Calculated properties

compound & space group & case & theory & remark & result \\
\hline
ordered Sr₂Si₀.₅Ge₀.₅O₄ & F222 & +1.5% shear strain between [100] and [001] & rigid-ion Morse (force field) & - & lowest optical-branch frequency at the BZ center (negative for an imaginary mode) 50.63 cm^-1 \\
ordered Cd₀.₂Zn₀.₈S₀.₆Te₀.₄ & R3m & -0.75% biaxial strain in the (11-20) plane & HISS & - & theoretical bandgap energy 1.7 eV \\
Ca₂Hf₃O₈ & C2/m & +1.5% shear strain between [100] and [010] & DFT-HSE06 & - & theoretical smallest direct gap 5.988 eV \\
Li₂PbBr₄ & C2/m & - & PET-MAD-S 1.6 (machine-learned potential) & without LO-TO splitting & ω_max(Γ) 342 cm^-1 \\